Crystal & Space group & Functional & Remark & Cell volume per atom [A^3/atom] \\
\hline
Sc$_{6}$TeO$_{12}$ & R-3, No. 148 & r2SCAN+D3(BJ)-ATM & - & 11.3 \\
CaZnP & C2/m, No. 12 & PBEsol & - & 20.5 \\
MnCo$_{3}$Ni$_{6}$ & P2$_{1}$/m, No. 11 & PET-OMat-S (machine-learned potential) & - & 11.1 \\
ordered Ga$_{0.2}$Al$_{0.8}$P$_{0.4}$Sb$_{0.4}$As$_{0.2}$ & C2, No. 5 & HSE06 & - & 24.2 \\
ordered LiAl$_{0.5}$Ga$_{0.5}$TeSe & P1, No. 1 & PBEsol & - & 26.1 \\
ordered Mg$_{0.4}$Cd$_{0.6}$Se$_{0.8}$Te$_{0.2}$ & Cm, No. 8 & SevenNet-l3i5+D3(BJ) (machine-learned potential) & - & 28.9 \\
Ca$_{4}$Co$_{4}$BC$_{3}$ & I4mm, No. 107 & r2SCAN & - & 15.8 \\
KInBr$_{3}$ & R3, No. 146 & r2SCAN & - & 36.6 \\
AgZnGa & I4mm, No. 107 & r2SCAN+rVV10 & - & 16.0 \\
ZrNbFe3Co & R3m & PET-OMat-S (machine-learned potential) & not the ground state & 13.7 \\
MgZnSiGeO6 & Cm & vdW-DF2 & - & 9.6 \\
In$_{4}$Hf$_{3}$O$_{12}$ & P1, No. 1 & PBEsol & - & 12.2 \\
Zr$_{3}$NiLi$_{2}$Al$_{3}$ & P-62m, No. 189 & MACE-MPA-0 (machine-learned potential) & - & 16.7 \\
NiPdAuZn3 & I4/mmm & r2SCAN & - & 13.7 \\
tetratantalum hafnium pentacarbide (HfTa$_{4}$C$_{5}$) & I4/m, No. 87 & r2SCAN+SOC & - & 11.3 \\
Sr6Zn5Al & Cmmm & r2SCAN+D3(BJ)-ATM & - & 29.1 \\
BaPdAg$_{2}$ & R-3m, No. 166 & PET-OMat-S (machine-learned potential) & - & 27.0 \\
vanadium digermanide (VGe$_{2}$) & I4/mmm, No. 139 & PBEsol & - & 14.3 \\
BaSrTiMnSe$_{6}$ & P3m1, No. 156 & PBEsol & - & 23.8 \\
Hf2TiS5Se & Cm & PET-OMat-S+D3(BJ) (machine-learned potential) & - & 20.9 \\
Ga2SiO & Fdd2 & r2SCAN & - & 16.6 \\
La$_{2}$Rh$_{2}$Au & P4/mbm, No. 127 & SevenNet-l3i5 (machine-learned potential) & - & 22.8 \\
CaBi2O6 & P-31m & PBEsol & - & 14.7 \\
Nb2SnPb3 & Fdd2 & PBEsol & - & 23.2 \\